Relaxed structures from a DFT study of the reaction O-H* + O-SnBr3* → (O)2SnBr2* + HBr (later ligand exchange; following O-H* + SnBr4 → O-SnBr3* + HBr; the grafted Sn is bonded to one O and one OH of the surface) on hydroxylated rutile SnO2(110), with 4.7 terminal OH and 4.7 bridging OH per nm²

They can include metastable forms and reference structures, such as a clean host or a free molecule. Learned potentials proposed many of the starting structures, and made any amorphous part.

A slab (Br2H22O108Sn49), relaxed in r2SCAN+rVV10 with the first 90 atoms held:
181
Lattice="11.7086 0 0 4.0184 10.9974 0 0 0 30" pbc="T T F"
H 0.828 0.143 6.003
H 3.453 1.976 6.006
H 6.062 3.806 6
H 8.692 5.643 6.003
H 11.317 7.475 6.007
H 13.927 9.304 6.001
O 2.922 1.295 6.444
O 5.537 3.125 6.444
O 8.164 4.962 6.444
O 10.786 6.794 6.445
O 13.402 8.622 6.445
O 4.319 10.459 6.444
H 6.565 1.755 6.693
H 9.187 3.588 6.692
H 11.807 5.422 6.694
H 2.718 7.256 6.695
H 5.341 9.089 6.694
H 7.963 10.921 6.693
O 7.095 1.01 7.107
O 9.716 2.843 7.107
O 12.337 4.676 7.109
O 3.249 6.51 7.108
O 5.871 8.343 7.108
O 8.492 10.176 7.108
O 9.669 0.12 8.24
O 12.29 1.953 8.241
O 3.202 3.786 8.242
O 5.824 5.618 8.24
O 8.445 7.452 8.241
O 11.066 9.284 8.242
Sn 2.659 1.777 8.392
Sn 5.279 3.61 8.392
Sn 7.901 5.443 8.391
Sn 10.522 7.275 8.392
Sn 13.143 9.109 8.392
Sn 4.056 10.942 8.392
Sn 8.5 1.793 8.464
Sn 11.122 3.626 8.466
Sn 2.034 5.459 8.466
Sn 4.655 7.292 8.465
Sn 7.277 9.125 8.466
Sn 9.898 10.958 8.466
O 4.719 1.633 8.638
O 7.339 3.466 8.635
O 9.961 5.299 8.638
O 12.582 7.132 8.638
O 3.494 8.965 8.635
O 6.116 10.798 8.637
O 7.262 0.776 9.745
O 9.883 2.609 9.745
O 12.504 4.442 9.746
O 3.417 6.274 9.746
O 6.038 8.107 9.745
O 8.659 9.94 9.746
O 11.658 0.071 10.449
O 2.571 1.904 10.45
O 5.192 3.738 10.449
O 7.813 5.57 10.449
O 10.434 7.403 10.45
O 13.056 9.236 10.45
Sn 1.314 0.911 11.747
O 5.114 1.058 11.712
Sn 3.936 2.744 11.747
O 7.735 2.891 11.712
Sn 6.556 4.577 11.747
O 10.356 4.724 11.713
Sn 9.178 6.41 11.747
O 12.977 6.557 11.713
Sn 11.799 8.243 11.747
O 3.89 8.39 11.713
Sn 14.42 10.076 11.748
O 6.511 10.223 11.714
Sn 7.173 0.904 11.802
Sn 9.794 2.737 11.802
Sn 12.415 4.57 11.802
Sn 3.328 6.403 11.802
Sn 5.949 8.236 11.802
Sn 8.57 10.069 11.802
O 9.226 0.759 11.857
O 11.847 2.592 11.857
O 2.76 4.425 11.858
O 5.381 6.258 11.858
O 8.002 8.091 11.858
O 10.623 9.924 11.857
O 2.657 1.782 13.054
O 5.278 3.615 13.054
O 7.899 5.448 13.054
O 10.52 7.28 13.054
O 13.141 9.114 13.054
O 4.054 10.947 13.054
O 7.125 0.976 13.847
O 3.274 6.474 13.846
O 5.899 8.311 13.846
O 8.52 10.142 13.847
O 9.747 2.808 13.85
O 12.364 4.64 13.85
O 9.643 0.166 15.048
O 12.264 1.997 15.047
O 3.174 3.831 15.044
O 5.798 5.666 15.039
O 8.417 7.497 15.04
O 11.036 9.327 15.045
Sn 11.695 0.02 15.1
Sn 2.608 1.852 15.099
Sn 5.228 3.688 15.099
Sn 7.85 5.519 15.102
Sn 4.621 7.346 15.144
Sn 10.47 7.348 15.1
Sn 13.09 9.186 15.098
Sn 5.844 0.013 15.152
O 4.667 1.7 15.189
Sn 8.467 1.849 15.16
O 7.286 3.533 15.188
Sn 11.087 3.678 15.164
O 9.908 5.364 15.191
Sn 13.705 5.51 15.157
O 12.53 7.198 15.189
O 3.442 9.03 15.192
Sn 7.244 9.177 15.153
O 6.064 10.862 15.19
O 7.212 0.841 16.445
O 3.376 6.347 16.445
O 9.832 2.688 16.461
O 12.448 4.525 16.462
O 5.985 8.18 16.451
O 8.602 10.018 16.453
O 11.615 0.142 17.158
O 2.522 1.974 17.154
O 5.135 3.826 17.153
O 7.761 5.653 17.158
O 10.378 7.467 17.155
O 13.002 9.31 17.154
O 7.675 2.944 18.222
O 12.95 6.64 18.246
O 5.062 1.12 18.257
O 10.313 4.785 18.298
O 3.845 8.457 18.278
O 6.454 10.286 18.292
Sn 1.279 0.973 18.437
Sn 3.904 2.794 18.43
Sn 6.532 4.618 18.435
Sn 11.757 8.288 18.427
Sn 14.383 10.127 18.424
Sn 7.122 0.975 18.499
Sn 9.739 2.81 18.529
Sn 12.363 4.646 18.53
Sn 3.275 6.467 18.491
Sn 9.146 6.454 18.454
Sn 5.908 8.31 18.502
Sn 8.522 10.144 18.511
O 9.198 0.794 18.648
O 2.733 4.463 18.649
O 11.816 2.637 18.656
O 5.355 6.297 18.699
O 7.978 8.136 18.665
O 10.596 9.965 18.651
O 2.688 1.748 19.791
O 5.306 3.572 19.784
O 7.931 5.395 19.789
O 10.559 7.24 19.792
O 13.153 9.09 19.792
O 4.069 10.927 19.795
H 3.216 1.007 20.212
H 5.834 2.831 20.209
H 8.455 4.63 20.207
H 11.096 6.486 20.207
H 13.64 8.357 20.241
H 4.589 10.218 20.245
O 6.869 1.465 20.447
O 9.352 3.258 20.45
O 12.073 5.155 20.452
O 3.025 6.831 20.474
O 5.641 8.661 20.482
O 8.283 10.635 20.459
H 8.769 2.583 20.828
H 12.91 5.448 20.84
H 6.357 0.782 20.902
H 7.795 9.942 20.925
Sn 4.539 7.447 21.55
Br 5.795 5.657 22.64
Br 3.498 8.926 23.214

A slab (Br2H22O108Sn49), relaxed in r2SCAN+rVV10 with the first 90 atoms held:
181
Lattice="11.7086 0 0 4.0184 10.9974 0 0 0 30" pbc="T T F"
H 0.828 0.143 6.003
H 3.453 1.976 6.006
H 6.062 3.806 6
H 8.692 5.643 6.003
H 11.317 7.475 6.007
H 13.927 9.304 6.001
O 2.922 1.295 6.444
O 5.537 3.125 6.444
O 8.164 4.962 6.444
O 10.786 6.794 6.445
O 13.402 8.622 6.445
O 4.319 10.459 6.444
H 6.565 1.755 6.693
H 9.187 3.588 6.692
H 11.807 5.422 6.694
H 2.718 7.256 6.695
H 5.341 9.089 6.694
H 7.963 10.921 6.693
O 7.095 1.01 7.107
O 9.716 2.843 7.107
O 12.337 4.676 7.109
O 3.249 6.51 7.108
O 5.871 8.343 7.108
O 8.492 10.176 7.108
O 9.669 0.12 8.24
O 12.29 1.953 8.241
O 3.202 3.786 8.242
O 5.824 5.618 8.24
O 8.445 7.452 8.241
O 11.066 9.284 8.242
Sn 2.659 1.777 8.392
Sn 5.279 3.61 8.392
Sn 7.901 5.443 8.391
Sn 10.522 7.275 8.392
Sn 13.143 9.109 8.392
Sn 4.056 10.942 8.392
Sn 8.5 1.793 8.464
Sn 11.122 3.626 8.466
Sn 2.034 5.459 8.466
Sn 4.655 7.292 8.465
Sn 7.277 9.125 8.466
Sn 9.898 10.958 8.466
O 4.719 1.633 8.638
O 7.339 3.466 8.635
O 9.961 5.299 8.638
O 12.582 7.132 8.638
O 3.494 8.965 8.635
O 6.116 10.798 8.637
O 7.262 0.776 9.745
O 9.883 2.609 9.745
O 12.504 4.442 9.746
O 3.417 6.274 9.746
O 6.038 8.107 9.745
O 8.659 9.94 9.746
O 11.658 0.071 10.449
O 2.571 1.904 10.45
O 5.192 3.738 10.449
O 7.813 5.57 10.449
O 10.434 7.403 10.45
O 13.056 9.236 10.45
Sn 1.314 0.911 11.747
O 5.114 1.058 11.712
Sn 3.936 2.744 11.747
O 7.735 2.891 11.712
Sn 6.556 4.577 11.747
O 10.356 4.724 11.713
Sn 9.178 6.41 11.747
O 12.977 6.557 11.713
Sn 11.799 8.243 11.747
O 3.89 8.39 11.713
Sn 14.42 10.076 11.748
O 6.511 10.223 11.714
Sn 7.173 0.904 11.802
Sn 9.794 2.737 11.802
Sn 12.415 4.57 11.802
Sn 3.328 6.403 11.802
Sn 5.949 8.236 11.802
Sn 8.57 10.069 11.802
O 9.226 0.759 11.857
O 11.847 2.592 11.857
O 2.76 4.425 11.858
O 5.381 6.258 11.858
O 8.002 8.091 11.858
O 10.623 9.924 11.857
O 2.657 1.782 13.054
O 5.278 3.615 13.054
O 7.899 5.448 13.054
O 10.52 7.28 13.054
O 13.141 9.114 13.054
O 4.054 10.947 13.054
O 7.124 0.981 13.849
O 9.74 2.796 13.848
O 12.366 4.635 13.839
O 3.286 6.477 13.842
O 5.896 8.316 13.848
O 8.516 10.147 13.847
O 12.263 1.995 15.043
O 3.175 3.832 15.041
O 8.413 7.498 15.027
O 11.036 9.33 15.034
Sn 11.694 0.018 15.101
O 9.641 0.162 15.062
Sn 2.608 1.851 15.099
Sn 5.23 3.689 15.1
Sn 11.081 3.672 15.139
Sn 7.857 5.522 15.115
Sn 13.711 5.514 15.13
O 5.803 5.668 15.052
Sn 4.626 7.348 15.147
Sn 10.469 7.349 15.099
Sn 13.084 9.181 15.108
Sn 5.844 0.012 15.153
O 4.667 1.703 15.194
Sn 8.465 1.847 15.166
O 7.289 3.536 15.198
O 9.912 5.357 15.174
O 12.534 7.193 15.172
O 3.439 9.028 15.202
Sn 7.244 9.177 15.155
O 6.062 10.862 15.196
O 7.207 0.847 16.447
O 12.454 4.514 16.423
O 3.375 6.34 16.438
O 9.839 2.692 16.462
O 5.981 8.185 16.457
O 8.597 10.022 16.455
O 10.378 7.459 17.129
O 11.611 0.145 17.163
O 2.515 1.982 17.156
O 5.132 3.835 17.157
O 7.802 5.66 17.18
O 12.986 9.276 17.17
O 7.682 2.947 18.229
O 5.057 1.123 18.255
O 10.343 4.772 18.334
O 12.953 6.611 18.251
O 3.837 8.449 18.292
O 6.45 10.287 18.306
Sn 1.281 0.968 18.444
Sn 3.909 2.79 18.433
Sn 6.548 4.627 18.429
Sn 14.368 10.119 18.416
Sn 7.119 0.979 18.502
Sn 9.743 2.804 18.531
Sn 12.371 4.637 18.45
Sn 3.277 6.46 18.479
Sn 9.185 6.482 18.515
Sn 5.905 8.31 18.51
Sn 11.719 8.266 18.471
Sn 8.525 10.14 18.517
O 9.198 0.795 18.641
O 10.592 9.985 18.642
O 11.837 2.651 18.686
O 2.713 4.451 18.668
O 5.351 6.294 18.701
O 7.961 8.145 18.673
O 2.691 1.746 19.797
O 5.309 3.582 19.779
O 7.928 5.394 19.804
O 10.593 7.208 19.768
O 13.148 9.101 19.8
O 4.055 10.928 19.792
H 3.221 1.003 20.215
H 5.834 2.843 20.209
H 8.445 4.638 20.228
H 13.628 8.383 20.267
H 4.567 10.222 20.253
O 6.867 1.473 20.449
H 11.518 6.027 20.399
O 9.389 3.242 20.46
O 12.181 5.253 20.516
O 2.996 6.769 20.477
O 5.609 8.641 20.494
O 8.289 10.651 20.463
H 8.812 2.565 20.845
H 13.032 5.668 20.774
H 6.349 0.79 20.898
H 7.833 9.95 20.947
Sn 4.513 7.415 21.547
Br 5.764 5.633 22.653
Br 3.426 8.877 23.198

A slab (Br2H22O108Sn49), relaxed in r2SCAN+rVV10 with the first 90 atoms held:
181
Lattice="11.7086 0 0 4.0184 10.9974 0 0 0 30" pbc="T T F"
H 0.828 0.143 6.003
H 3.453 1.976 6.006
H 6.062 3.806 6
H 8.692 5.643 6.003
H 11.317 7.475 6.007
H 13.927 9.304 6.001
O 2.922 1.295 6.444
O 5.537 3.125 6.444
O 8.164 4.962 6.444
O 10.786 6.794 6.445
O 13.402 8.622 6.445
O 4.319 10.459 6.444
H 6.565 1.755 6.693
H 9.187 3.588 6.692
H 11.807 5.422 6.694
H 2.718 7.256 6.695
H 5.341 9.089 6.694
H 7.963 10.921 6.693
O 7.095 1.01 7.107
O 9.716 2.843 7.107
O 12.337 4.676 7.109
O 3.249 6.51 7.108
O 5.871 8.343 7.108
O 8.492 10.176 7.108
O 9.669 0.12 8.24
O 12.29 1.953 8.241
O 3.202 3.786 8.242
O 5.824 5.618 8.24
O 8.445 7.452 8.241
O 11.066 9.284 8.242
Sn 2.659 1.777 8.392
Sn 5.279 3.61 8.392
Sn 7.901 5.443 8.391
Sn 10.522 7.275 8.392
Sn 13.143 9.109 8.392
Sn 4.056 10.942 8.392
Sn 8.5 1.793 8.464
Sn 11.122 3.626 8.466
Sn 2.034 5.459 8.466
Sn 4.655 7.292 8.465
Sn 7.277 9.125 8.466
Sn 9.898 10.958 8.466
O 4.719 1.633 8.638
O 7.339 3.466 8.635
O 9.961 5.299 8.638
O 12.582 7.132 8.638
O 3.494 8.965 8.635
O 6.116 10.798 8.637
O 7.262 0.776 9.745
O 9.883 2.609 9.745
O 12.504 4.442 9.746
O 3.417 6.274 9.746
O 6.038 8.107 9.745
O 8.659 9.94 9.746
O 11.658 0.071 10.449
O 2.571 1.904 10.45
O 5.192 3.738 10.449
O 7.813 5.57 10.449
O 10.434 7.403 10.45
O 13.056 9.236 10.45
Sn 1.314 0.911 11.747
O 5.114 1.058 11.712
Sn 3.936 2.744 11.747
O 7.735 2.891 11.712
Sn 6.556 4.577 11.747
O 10.356 4.724 11.713
Sn 9.178 6.41 11.747
O 12.977 6.557 11.713
Sn 11.799 8.243 11.747
O 3.89 8.39 11.713
Sn 14.42 10.076 11.748
O 6.511 10.223 11.714
Sn 7.173 0.904 11.802
Sn 9.794 2.737 11.802
Sn 12.415 4.57 11.802
Sn 3.328 6.403 11.802
Sn 5.949 8.236 11.802
Sn 8.57 10.069 11.802
O 9.226 0.759 11.857
O 11.847 2.592 11.857
O 2.76 4.425 11.858
O 5.381 6.258 11.858
O 8.002 8.091 11.858
O 10.623 9.924 11.857
O 2.657 1.782 13.054
O 5.278 3.615 13.054
O 7.899 5.448 13.054
O 10.52 7.28 13.054
O 13.141 9.114 13.054
O 4.054 10.947 13.054
O 7.122 0.975 13.846
O 9.747 2.809 13.847
O 12.366 4.641 13.85
O 3.275 6.474 13.849
O 5.898 8.308 13.847
O 8.521 10.142 13.847
O 9.641 0.162 15.046
O 12.265 1.999 15.047
O 3.176 3.83 15.045
O 5.794 5.664 15.04
O 8.419 7.497 15.043
O 11.039 9.329 15.043
Sn 11.694 0.021 15.099
Sn 2.609 1.852 15.098
Sn 5.229 3.686 15.1
Sn 7.848 5.519 15.099
Sn 10.473 7.35 15.099
Sn 13.092 9.182 15.101
Sn 5.845 0.013 15.156
O 4.668 1.699 15.188
Sn 8.466 1.845 15.15
O 7.287 3.532 15.189
Sn 11.088 3.682 15.161
O 9.906 5.364 15.187
Sn 13.708 5.509 15.16
O 12.532 7.196 15.191
Sn 4.618 7.344 15.153
O 3.442 9.031 15.191
Sn 7.243 9.177 15.151
O 6.063 10.862 15.19
O 9.832 2.674 16.446
O 5.989 8.177 16.448
O 7.212 0.849 16.451
O 12.451 4.527 16.461
O 3.366 6.353 16.458
O 8.604 10.018 16.452
O 11.609 0.144 17.155
O 2.526 1.976 17.152
O 5.139 3.819 17.156
O 7.75 5.653 17.153
O 10.391 7.474 17.153
O 13.003 9.298 17.16
O 10.295 4.779 18.224
O 5.063 1.122 18.262
O 7.686 2.95 18.259
O 12.938 6.625 18.313
O 3.851 8.46 18.26
O 6.457 10.286 18.276
Sn 1.283 0.968 18.428
Sn 3.901 2.796 18.437
Sn 6.528 4.62 18.436
Sn 9.148 6.455 18.429
Sn 11.758 8.289 18.446
Sn 14.386 10.123 18.427
Sn 7.123 0.976 18.51
Sn 9.744 2.807 18.501
Sn 12.358 4.644 18.531
Sn 3.274 6.469 18.517
Sn 5.911 8.31 18.498
Sn 8.522 10.144 18.51
O 11.819 2.63 18.647
O 7.982 8.135 18.65
O 9.202 0.797 18.656
O 2.727 4.465 18.652
O 5.359 6.297 18.699
O 10.597 9.966 18.659
O 2.685 1.743 19.79
O 5.308 3.573 19.787
O 7.934 5.41 19.784
O 10.547 7.23 19.79
O 13.161 9.088 19.799
O 4.076 10.927 19.794
H 3.213 1.001 20.208
H 5.835 2.833 20.213
H 8.46 4.67 20.211
H 11.071 6.466 20.203
H 13.657 8.35 20.241
H 4.603 10.218 20.239
O 9.492 3.298 20.448
O 6.869 1.463 20.456
O 11.978 5.089 20.453
O 3.059 6.909 20.473
O 5.672 8.683 20.475
O 8.269 10.628 20.457
H 11.391 4.415 20.829
H 6.35 0.782 20.906
H 8.983 2.614 20.906
H 7.761 9.939 20.909
Sn 4.567 7.483 21.563
Br 5.826 5.683 22.638
Br 3.582 8.984 23.239

A slab (Br2H22O108Sn49), relaxed in r2SCAN+rVV10 with the first 90 atoms held:
181
Lattice="11.7086 0 0 4.0184 10.9974 0 0 0 30" pbc="T T F"
H 0.828 0.143 6.003
H 3.453 1.976 6.006
H 6.062 3.806 6
H 8.692 5.643 6.003
H 11.317 7.475 6.007
H 13.927 9.304 6.001
O 2.922 1.295 6.444
O 5.537 3.125 6.444
O 8.164 4.962 6.444
O 10.786 6.794 6.445
O 13.402 8.622 6.445
O 4.319 10.459 6.444
H 6.565 1.755 6.693
H 9.187 3.588 6.692
H 11.807 5.422 6.694
H 2.718 7.256 6.695
H 5.341 9.089 6.694
H 7.963 10.921 6.693
O 7.095 1.01 7.107
O 9.716 2.843 7.107
O 12.337 4.676 7.109
O 3.249 6.51 7.108
O 5.871 8.343 7.108
O 8.492 10.176 7.108
O 9.669 0.12 8.24
O 12.29 1.953 8.241
O 3.202 3.786 8.242
O 5.824 5.618 8.24
O 8.445 7.452 8.241
O 11.066 9.284 8.242
Sn 2.659 1.777 8.392
Sn 5.279 3.61 8.392
Sn 7.901 5.443 8.391
Sn 10.522 7.275 8.392
Sn 13.143 9.109 8.392
Sn 4.056 10.942 8.392
Sn 8.5 1.793 8.464
Sn 11.122 3.626 8.466
Sn 2.034 5.459 8.466
Sn 4.655 7.292 8.465
Sn 7.277 9.125 8.466
Sn 9.898 10.958 8.466
O 4.719 1.633 8.638
O 7.339 3.466 8.635
O 9.961 5.299 8.638
O 12.582 7.132 8.638
O 3.494 8.965 8.635
O 6.116 10.798 8.637
O 7.262 0.776 9.745
O 9.883 2.609 9.745
O 12.504 4.442 9.746
O 3.417 6.274 9.746
O 6.038 8.107 9.745
O 8.659 9.94 9.746
O 11.658 0.071 10.449
O 2.571 1.904 10.45
O 5.192 3.738 10.449
O 7.813 5.57 10.449
O 10.434 7.403 10.45
O 13.056 9.236 10.45
Sn 1.314 0.911 11.747
O 5.114 1.058 11.712
Sn 3.936 2.744 11.747
O 7.735 2.891 11.712
Sn 6.556 4.577 11.747
O 10.356 4.724 11.713
Sn 9.178 6.41 11.747
O 12.977 6.557 11.713
Sn 11.799 8.243 11.747
O 3.89 8.39 11.713
Sn 14.42 10.076 11.748
O 6.511 10.223 11.714
Sn 7.173 0.904 11.802
Sn 9.794 2.737 11.802
Sn 12.415 4.57 11.802
Sn 3.328 6.403 11.802
Sn 5.949 8.236 11.802
Sn 8.57 10.069 11.802
O 9.226 0.759 11.857
O 11.847 2.592 11.857
O 2.76 4.425 11.858
O 5.381 6.258 11.858
O 8.002 8.091 11.858
O 10.623 9.924 11.857
O 2.657 1.782 13.054
O 5.278 3.615 13.054
O 7.899 5.448 13.054
O 10.52 7.28 13.054
O 13.141 9.114 13.054
O 4.054 10.947 13.054
O 7.123 0.978 13.847
O 9.743 2.808 13.847
O 12.368 4.642 13.847
O 5.896 8.307 13.849
O 8.519 10.141 13.847
O 3.278 6.474 13.85
O 9.642 0.165 15.043
O 12.262 1.995 15.045
O 3.177 3.832 15.047
O 5.797 5.663 15.044
O 8.415 7.498 15.04
O 11.04 9.33 15.043
Sn 11.694 0.018 15.101
Sn 2.607 1.854 15.099
Sn 5.23 3.685 15.099
Sn 7.85 5.519 15.1
Sn 10.469 7.353 15.099
Sn 13.093 9.183 15.099
Sn 5.846 0.013 15.151
O 4.666 1.698 15.19
Sn 8.466 1.846 15.156
O 7.289 3.532 15.188
Sn 11.087 3.679 15.15
O 9.908 5.365 15.19
Sn 13.709 5.515 15.161
O 12.527 7.198 15.187
Sn 4.621 7.343 15.16
O 3.444 9.03 15.191
Sn 7.239 9.178 15.152
O 6.063 10.864 15.191
O 12.454 4.507 16.446
O 8.61 10.01 16.448
O 7.207 0.854 16.452
O 9.833 2.682 16.451
O 3.364 6.36 16.462
O 5.987 8.186 16.459
O 11.606 0.135 17.161
O 2.521 1.978 17.156
O 5.147 3.809 17.153
O 7.76 5.653 17.156
O 10.37 7.487 17.153
O 13.012 9.308 17.153
O 12.915 6.612 18.224
O 5.059 1.122 18.275
O 7.684 2.955 18.262
O 10.307 4.783 18.258
O 3.85 8.458 18.313
O 6.472 10.293 18.26
Sn 1.28 0.958 18.428
Sn 3.903 2.801 18.429
Sn 6.522 4.63 18.437
Sn 9.149 6.454 18.436
Sn 11.769 8.288 18.429
Sn 14.379 10.123 18.447
Sn 7.125 0.98 18.51
Sn 9.744 2.809 18.51
Sn 12.365 4.64 18.501
Sn 3.271 6.477 18.531
Sn 5.895 8.302 18.517
Sn 8.532 10.143 18.498
O 2.731 4.463 18.647
O 10.603 9.968 18.65
O 9.2 0.802 18.659
O 11.823 2.63 18.657
O 5.348 6.299 18.652
O 7.98 8.13 18.7
O 2.679 1.76 19.794
O 5.305 3.577 19.79
O 7.93 5.405 19.787
O 10.555 7.244 19.785
O 13.168 9.063 19.79
O 4.074 10.922 19.799
H 3.207 1.05 20.238
H 5.833 2.836 20.21
H 8.458 4.664 20.212
H 11.08 6.504 20.212
H 13.693 8.298 20.202
H 4.57 10.184 20.242
O 12.115 5.131 20.448
O 6.871 1.462 20.457
O 9.49 3.299 20.456
O 2.889 6.924 20.452
O 5.68 8.741 20.474
O 8.29 10.518 20.475
H 2.301 6.25 20.828
H 6.365 0.772 20.908
H 8.974 2.617 20.909
H 11.61 4.446 20.909
Sn 7.191 9.311 21.561
Br 8.456 7.51 22.624
Br 6.21 10.805 23.248
